Calculated properties

crystal	case	method	remark	quadrupole coupling C_Q of ²H [MHz]	field-gradient asymmetry η
amorphous 1:3:2 indium-gallium-zinc oxide	H atom (neighbours In at 1.79 Å (which has 3 O), In at 1.79 Å (5 O); nearest O at 2.36 and 2.54 Å) at an O vacancy holding two H (charge 0; as two H on metals; the missing O was bonded to 2 In, 1 Ga and 1 Zn; nearest metals In at 1.6 Å, Ga at 1.8 Å, Zn at 2.7 Å, In at 3.3 Å and Ga at 3.8 Å)	r2SCAN	such values missed their lab check, which had only other elements; a learned potential made the glass; the structure isn't a minimum in HSE06; includes a lasting rearrangement of the glass	0.081	0.34
amorphous 4:2:3 indium-gallium-zinc oxide	H atom (of a hydroxyl; nearest O at 0.974 and 2.12 Å; its O has In at 2.14 Å (which has 5 O), In at 2.22 Å (6 O)) at interstitial H (charge -1; as a hydroxyl; nearest metals In at 2.6 Å, In at 2.7 Å, In at 3.0 Å, Zn at 3.0 Å and In at 3.2 Å)	HSE06 on r2SCAN geometries	such values missed their lab check, which had only other elements; a learned potential made the glass; metals trap two of the electrons, and in HSE06 such forms are almost never as stable as charge +1	0.276	0.02
a-InGaZnO$_4$	H atom (of a hydroxyl; nearest O at 1.009 and 1.59 Å; its O has Ga at 1.95 Å (which has 5 O), Zn at 2.03 Å (5 O), In at 2.26 Å (5 O)) at an O vacancy holding two H (charge +2; as one H on metal and a hydroxyl; the missing O was bonded to 2 In, 1 Ga and 1 Zn; nearest metals Ga at 2.0 Å, In at 2.2 Å, Zn at 2.5 Å, In at 2.5 Å and Zn at 3.2 Å)	LAK on r2SCAN geometries	such values missed their lab check, which had only other elements; a learned potential made the glass	0.169	0.03
amorphous 1:3:6 indium-gallium-zinc oxide	H atom (neighbours Ga at 1.62 Å (which has 3 O), Zn at 1.84 Å (3 O); nearest O at 2.66 and 2.80 Å) at an O vacancy holding two H (charge 0; as two H on metals; the missing O was bonded to 1 Ga and 3 Zn; nearest metals Ga at 1.9 Å, Zn at 2.0 Å, Zn at 2.0 Å, Zn at 2.3 Å and Ga at 3.4 Å)	r2SCAN	such values missed their lab check, which had only other elements; a learned potential made the glass	0.073	0.23
amorphous 5:1:3 indium-gallium-zinc oxide	H atom (neighbours In at 1.88 Å (which has 5 O); nearest O at 2.68 and 2.91 Å) at an O vacancy holding two H (charge 0; as two H on metals; the missing O was bonded to 3 In and 1 Zn; nearest metals In at 1.9 Å, In at 2.5 Å, In at 2.5 Å, Zn at 2.6 Å and In at 3.6 Å)	HSE06 on r2SCAN geometries	such values missed their lab check, which had only other elements; a learned potential made the glass	0.035	0.09
amorphous ternary oxide containing indium and zinc in a mole ratio of 1 to 2	H atom (neighbours Zn at 1.73 Å (which has 4 O), Zn at 1.75 Å (5 O), Zn at 1.77 Å (4 O); nearest O at 2.39 and 2.41 Å) at interstitial H (charge -1; as H on metal; nearest metals Zn at 1.7 Å, Zn at 1.7 Å, Zn at 1.8 Å, Zn at 2.8 Å and In at 3.2 Å)	HSE06 on r2SCAN geometries	such values missed their lab check, which had only other elements; a learned potential made the glass; it may ionize in a larger cell; usually not the lowest form at this charge	-0.033	0.67
amorphous 3:1:1 indium-gallium-zinc oxide	H atom (neighbours Ga at 1.56 Å (which has 3 O), Ga at 2.12 Å (4 O); nearest O at 2.34 and 2.35 Å) at interstitial H (charge -1; as H on metal; nearest metals Ga at 1.6 Å, Ga at 2.1 Å, Ga at 3.1 Å, In at 3.2 Å and In at 3.2 Å)	LAK on r2SCAN geometries	such values missed their lab check, which had only other elements; a learned potential made the glass; usually not the lowest form at this charge	0.086	0.11
amorphous 2:2:1 indium-gallium-zinc oxide	H atom (neighbours In at 1.75 Å (which has 4 O); nearest O at 2.45 and 2.70 Å) at interstitial H (charge -1; as H on metal; nearest metals In at 1.7 Å, Ga at 2.5 Å, Ga at 2.6 Å, Zn at 3.2 Å and Ga at 3.3 Å)	HSE06 on r2SCAN geometries	such values missed their lab check, which had only other elements; a learned potential made the glass; usually not the lowest form at this charge; includes a lasting rearrangement of the glass	0.061	0.10
a-In$_2$O$_3$	H atom (of a hydroxyl; nearest O at 0.970 and 1.93 Å; its O has In at 2.23 Å (which has 6 O), In at 2.28 Å (6 O), In at 2.38 Å (6 O), In at 2.58 Å (6 O)) at interstitial H (charge +1; as a hydroxyl; nearest metals In at 2.5 Å, In at 2.5 Å, In at 2.6 Å, In at 2.7 Å and In at 2.8 Å)	LAK on r2SCAN geometries	such values missed their lab check, which had only other elements; a learned potential made the glass	0.274	0.02
amorphous In-Zn oxide (In:Zn = 1:1)	H atom (neighbours Zn at 1.77 Å (which has 3 O), In at 1.86 Å (5 O); nearest O at 2.61 and 2.64 Å; H at 2.19 Å) at an O vacancy holding two H (charge 0; as two H on metals; the missing O was bonded to 3 In and 1 Zn; nearest metals Zn at 1.9 Å, In at 2.1 Å, In at 2.2 Å, In at 2.7 Å and Zn at 3.2 Å)	LAK on r2SCAN geometries	such values missed their lab check, which had only other elements; a learned potential made the glass	0.065	0.13
a-Ga$_2$O$_3$	H atom (neighbours Ga at 1.53 Å (which has 3 O); nearest O at 2.62 and 2.64 Å) at interstitial H (charge -1; as H on metal; nearest metals Ga at 1.5 Å, Ga at 3.0 Å, Ga at 3.1 Å, Ga at 3.1 Å and Ga at 3.2 Å)	LAK on r2SCAN geometries	such values missed their lab check, which had only other elements; a learned potential made the glass; usually not the lowest form at this charge	0.087	0.05
amorphous 1:2:1 indium-gallium-zinc oxide	H atom (of a hydroxyl; nearest O at 0.990 and 1.69 Å; its O has Zn at 2.06 Å (which has 4 O), In at 2.21 Å (5 O), In at 2.37 Å (5 O)) at interstitial H (charge -1; as a hydroxyl; nearest metals Zn at 2.3 Å, Zn at 2.4 Å, Ga at 2.5 Å, In at 2.7 Å and In at 3.0 Å)	HSE06 on r2SCAN geometries	such values missed their lab check, which had only other elements; a learned potential made the glass; metals trap two of the electrons, and in HSE06 such forms are almost never as stable as charge +1	0.219	0.08
amorphous 1:4:1 indium-gallium-zinc oxide	H atom (of a hydroxyl; nearest O at 0.991 and 1.71 Å; its O has Ga at 2.01 Å (which has 5 O), Ga at 2.11 Å (6 O), In at 2.25 Å (5 O)) at an O vacancy holding two H (charge +2; as one H on metal and a hydroxyl; the missing O was bonded to 3 Ga; nearest metals Ga at 1.8 Å, Ga at 2.4 Å, Ga at 2.8 Å, Ga at 2.9 Å and Ga at 3.1 Å)	HSE06 on r2SCAN geometries	such values missed their lab check, which had only other elements; a learned potential made the glass	0.215	0.05
amorphous ternary oxide containing indium and zinc in a mole ratio of 5 to 1	H atom (neighbours Zn at 1.71 Å (which has 3 O), In at 1.79 Å (3 O); nearest O at 2.80 and 3.07 Å) at an O vacancy holding one H (charge +1; as H on metal; the missing O was bonded to 1 In and 2 Zn; nearest metals In at 1.8 Å, Zn at 2.1 Å, Zn at 2.7 Å, In at 3.6 Å and In at 3.6 Å)	r2SCAN	such values missed their lab check, which had only other elements; a learned potential made the glass	0.078	0.14
amorphous In-Ga oxide (In:Ga = 3:1)	H atom (neighbours In at 1.80 Å (which has 4 O), In at 2.00 Å (6 O); nearest O at 2.35 and 2.35 Å) at interstitial H (charge -1; as H on metal; nearest metals In at 1.8 Å, In at 2.0 Å, Ga at 2.8 Å, In at 3.0 Å and Ga at 3.1 Å)	HSE06 on r2SCAN geometries	such values missed their lab check, which had only other elements; a learned potential made the glass; usually not the lowest form at this charge	0.077	0.03
amorphous In-Ga-Zn oxide (In:Ga:Zn = 1:1:4)	H atom (neighbours Ga at 1.53 Å (which has 3 O); nearest O at 2.46 and 2.48 Å) at interstitial H (charge -1; as H on metal; nearest metals Ga at 1.5 Å, Ga at 2.3 Å, Zn at 2.5 Å, Zn at 3.0 Å and Ga at 3.1 Å)	LAK on r2SCAN geometries	such values missed their lab check, which had only other elements; a learned potential made the glass; usually not the lowest form at this charge	0.087	0.07